Calculated properties

formula	space group	theory	result
Sn6Mn6Sm	P6/mmm	DFT (r2SCAN)	magnetic moment at the samarium sites with 4f moments omitted -0.21 μB; magnetic moment at the manganese sites with 4f moments omitted 3.79 μB
Zr13Hf2	P-1	DFT (r2SCAN)	average volume per atom 23 Å³/atom
Ga3Zr	Pm-3m	DFT (r2SCAN)	reflectance at 450 nm 60 %; reflectance at 550 nm 54 %; reflectance at 633 nm 61 %; reflectance at 650 nm 62 %
PtAg2O4	C2/m	DFT (r2SCAN)	net magnetic moment μ 0.3 μ_B/atom
Rb3GaO3	C2/m	hybrid DFT (HSE06)	calculated smallest direct band-gap energy E_g,dir 4.09 eV; calculated energy gap including spin-orbit interaction 4.09 eV
SrLiK2Cl5	Cmc21	r2SCAN+rVV10	c-axis hole effective mass 2.7 m₀; hole mass along the a-axis 6.0 m₀
Cm5O4(SeO3)2Cl3	C2/m	DFT (r2SCAN)	number of 3p electrons per chlorine atom in filled states 5.5; centroid of the occupied Cl 3p PDOS (E_VBM = 0) -2.37 eV; number of 2p electrons per oxygen atom in filled states 4.8; centroid of the occupied O 2p PDOS (E_VBM = 0) -3.40 eV
BiLi2SbTe4	P2/m	r2SCAN+rVV10	conduction-band effective mass 0.25 m₀
Ga2SeS2	Cc	DFT (r2SCAN)	nearest-neighbour Ga–S distance 2.32 Å; nearest-neighbour Ga–Se distance 2.32 Å
La3CoIn3Si2	P-62m	DFT (r2SCAN)	⟨V_Bader⟩(La) 23.2 Å^3; ⟨V_Bader⟩(Co) 18.4 Å^3; ⟨V_Bader⟩(In) 24.3 Å^3; ⟨V_Bader⟩(Si) 27.4 Å^3
CaLaPd4Al2	P-6m2	DFT (r2SCAN)	ratio of absorption cross-section to particle volume for a small sphere suspended in water at wavelengths of 400 to 700 nm 27 μm²/μm³; ratio of absorption cross-section to particle volume for a small sphere suspended in water at wavelengths of 700 to 1350 nm 5.5 μm²/μm³
Pt2VTi5	P-4m2	DFT (r2SCAN)	Fermi-level DOS including spin-orbit effects 0.80 per eV per atom; atomisation energy per atom including spin-orbit effects 5.44 eV per atom
Zn2Y5Te2	Cmcm	r2SCAN+rVV10	DOS(E_F) 0.67 per eV per atom
FeMnCr2N	P4/mmm	DFT (r2SCAN)	Mn NQCC (absolute value) 8.36 MHz; highest ν_NQR(Mn) 2.51 MHz; main component V_zz of the EFG tensor at Fe -0.96 ×10²¹ V/m²; asymmetry parameter η of the Fe EFG tensor 0.00; main component V_zz of the EFG tensor at N 1.68 ×10²¹ V/m²; asymmetry parameter η of the N EFG tensor 0.00
GaCuIr	P-6m2	DFT (r2SCAN)	imaginary part of the dielectric constant due to interband transitions at 0.5 eV 22; imaginary part of the dielectric constant due to interband transitions at 0.75 eV 28; imaginary part of the dielectric constant due to interband transitions at 1 eV 33; imaginary part of the dielectric constant due to interband transitions at 1.25 eV 33; imaginary part of the dielectric constant due to interband transitions at 1.5 eV 21; imaginary part of the dielectric constant due to interband transitions at 2 eV 12
EuBaH2I2	P4mm	r2SCAN+rVV10	net magnetic moment μ 0.0 μ_B/atom
TaTiSr2O6	P-1	r2SCAN+U	nearest-neighbour Ta–O distance 1.98 Å; nearest-neighbour Ti–O distance 2.00 Å; nearest-neighbour Sr–O distance 2.58 Å
SnPdMg2	P4/mmm	DFT (r2SCAN)	ratio of absorption cross-section to particle volume for a small sphere suspended in water at wavelengths of 400 to 700 nm 19 μm²/μm³; ratio of absorption cross-section to particle volume for a small sphere suspended in water at wavelengths of 700 to 1350 nm 1.7 μm²/μm³
ordered BaSe0.5S0.5	I41/amd	r2SCAN+rVV10	linear pressure coefficient of E_g -37.9 meV/GPa; calculated band gap volume deformation potential 1.64 eV; calculated volume deformation potential of the minimum direct band gap 1.64 eV; bulk modulus (K) 43.4 GPa
C10H10ClFN2OS	P-1	r2SCAN+rVV10 shifted to the HSE06 gap	static refractive index n(0) 1.82; electronic part of the relative permittivity (ε_el) 3.29; refractive index at a wavelength of 589 nm 1.88; Δn(λ → ∞) 0.394; optical anisotropy Δn (589 nm) 0.471; Abbe number V_d 16
Bi2AlSe2BrCl4	P-1	r2SCAN+rVV10	density of states effective mass of holes 1.7 m₀; effective density of states in the valence band at 300 K 5.5e+19 cm^-3; energy separation between the two highest valence bands 0.59 eV
NpNaCsBr6	P-31c	r2SCAN+rVV10	average volume per atom 41 Å³/atom
Ti2RhSr3O9	P-3m1	DFT (r2SCAN)	reflectance at 450 nm 28 %; reflectance at 550 nm 19 %; reflectance at 633 nm 20 %; reflectance at 650 nm 20 %
Pb3La5C	P63/mcm	DFT (r2SCAN)	average volume per atom 31 Å³/atom